Computed values

NbNi15Cu4 (P4/mmm) by r²SCAN -> mean Bader basin volume (Nb) 11.8 Å³, mean Bader basin volume (Ni) 11.0 Å³, mean Bader basin volume (Cu) 10.6 Å³
Nb2Zn3Ga3 (Pmmm) by r²SCAN -> mean Bader basin volume (Nb) 15.5 Å³, mean Bader basin volume (Zn) 14.1 Å³, mean Bader basin volume (Ga) 15.8 Å³
La<sub>4</sub>Zn<sub>3</sub>Si<sub>5</sub> (P-6m2, no. 187) by r²SCAN -> mean Bader basin volume (La) 23.1 Å³, mean Bader basin volume (Zn) 18.9 Å³, mean Bader basin volume (Si) 23.6 Å³
Ce<sub>2</sub>Ac<sub>2</sub>O<sub>7</sub> (Fd-3m, no. 227) by r²SCAN -> mean Bader basin volume (Ce) 16.3 Å³, mean Bader basin volume (Ac) 21.8 Å³, mean Bader basin volume (O) 15.5 Å³
InRhI<sub>6</sub> (C2, no. 5) by r2SCAN+rVV10 -> mean Bader basin volume (In) 17.6 Å³, mean Bader basin volume (Rh) 16.4 Å³, mean Bader basin volume (I) 42.3 Å³
Mn<sub>5</sub>(SO<sub>3</sub>)<sub>2</sub>(SO<sub>4</sub>)(OH)<sub>4</sub>·2H<sub>2</sub>O (P2<sub>1</sub>/m, no. 11) by r2SCAN+U -> mean Bader basin volume (Mn) 10.8 Å³, mean Bader basin volume (H) 2.0 Å³, mean Bader basin volume (S) 9.4 Å³, mean Bader basin volume (O) 15.5 Å³
Pd6Sn2Se (P-62m) by r²SCAN -> mean Bader basin volume (Pd) 16.9 Å³, mean Bader basin volume (Sn) 16.2 Å³, mean Bader basin volume (Se) 16.4 Å³
MgNiRh<sub>4</sub>Al<sub>2</sub> (P4/mmm, no. 123) by r²SCAN -> mean Bader basin volume (Mg) 4.7 Å³, mean Bader basin volume (Ni) 10.4 Å³, mean Bader basin volume (Rh) 20.0 Å³, mean Bader basin volume (Al) 5.7 Å³
MnNiCu<sub>14</sub> (Amm2, no. 38) by r²SCAN -> mean Bader basin volume (Mn) 10.8 Å³, mean Bader basin volume (Ni) 12.1 Å³, mean Bader basin volume (Cu) 11.6 Å³
YFeAl<sub>4</sub> (Pmma, no. 51) by r²SCAN -> mean Bader basin volume (Y) 16.4 Å³, mean Bader basin volume (Fe) 30.8 Å³, mean Bader basin volume (Al) 13.9 Å³
Sn<sub>4</sub>BiSbTe<sub>2</sub> (P2/m, no. 10) by r2SCAN+rVV10 -> mean Bader basin volume (Sn) 26.0 Å³, mean Bader basin volume (Bi) 33.7 Å³, mean Bader basin volume (Sb) 33.0 Å³, mean Bader basin volume (Te) 35.8 Å³
MnPtHfO<sub>6</sub> (P4<sub>2</sub>nm, no. 102) by r2SCAN+U -> mean Bader basin volume (Mn) 6.8 Å³, mean Bader basin volume (Pt) 12.5 Å³, mean Bader basin volume (Hf) 9.7 Å³, mean Bader basin volume (O) 11.6 Å³